Simulation summary

H-elimination step cyclo[CCHCHCH(O)CHCH]* → cyclo[CCCHCH(O)CHCH]* + H* on an Ru(10-15) slab / rev-vdW-DF2 / C-H distance in the transition state (breaking bond): 1.65 Å / magnitude of the transition state's imaginary frequency (rigid slab): 722 cm-1 / net Bader charge on the adsorbate in the transition state: -1.30 e / zero-point correction to the forward barrier: -0.18 eV
ScAl7N8 (Cm), Re_Sc defect, chemically ordered alloy / DD-RSH-CAM / distance from the Re atom to its nearest neighbour, N (charge +4): 1.80 Å / displacement of the Re atom from the lattice site (charge +4): 0.03 Å / distance from the Re atom to its nearest neighbour, N (charge +3): 1.84 Å / displacement of the Re atom from the lattice site (charge +3): 0.02 Å / distance from the Re atom to its nearest neighbour, N (charge +2): 1.90 Å / displacement of the Re atom from the lattice site (charge +2): 0.04 Å
B substituted at the Ta position in non-crystalline Ta2N, average over sites / DFT-r2SCAN (remark: not checked against measurements; a learned potential made the glass) / substitution energy (against bulk B and bulk Ta): 1.22 eV
wurtzite AlN alloyed with Dy at 4.17% of the cation sites, σ = 0, single SQS configuration, Al46Dy2N48 / DFT (LDA) (remark: the same calculation in r2SCAN+rVV10 missed its lab check) / optical permittivity perpendicular to c: 4.63 / optical permittivity along c: 4.82
amorphous HfO2 with 6.7 OH per nm², 3-hexyne adsorbed, 1.19 nm² cell, gas at 10 Pa / transition-state theory on ωB97M-V//r²SCAN+rVV10 (remark: not checked against measurements; one patch of a glass that a learned potential made) / log10 of the equilibrium fractional coverage by the intact molecule, ignoring reactions (250 °C): -3.6
MgAl2O4 spinel (Fd-3m), B on Al's site / DFT-r2SCAN (remark: this charge state isn't settled) / Bader charge of the B atom (defect charge +3): 2.43 e / Bader charge of the B atom (defect charge 0): 2.43 e / Bader charge of the B atom (defect charge -2): 0.86 e
pristine Si(100) in the p(2×2) buckled-dimer reconstruction after an uptake of 5.1 HF nm⁻², recoil ejection of SiF2 from the surface, SiF2 with 2 Si-Si bonds to the surface given 5.607 eV of translational energy straight out along the normal, its Si starting 1.37 Å under the highest atom, single run in a 1.18 nm² cell at 0 K / r²SCAN molecular dynamics / greatest force pulling the SiF2 back: 3.41 eV/Å / rise of the SiF2 at the greatest force: 1.08 Å / angle of its flight from the normal (as the SiF2 comes clear): 10 degrees / kinetic energy of its lateral motion (as the SiF2 comes clear): 0.01 eV / kinetic energy of its rotation and vibration (as the SiF2 comes clear): 0.13 eV / kinetic energy of the slab (as the SiF2 comes clear): 1.32 eV
gas-phase abstraction Mo(PhEt)2 + H → Mo(cyclo[C(CHCH3)CHCHCHCHCH])(PhEt) + H2, PhEt: ethylbenzene / PW6B95-D3(BJ)//ωB97X-D3(BJ) (remark: the same calculation in ωB97M-V missed its lab check on activation energies) / activation enthalpy at 298 K (from separated reactants, doublet path): 11.9 kJ/mol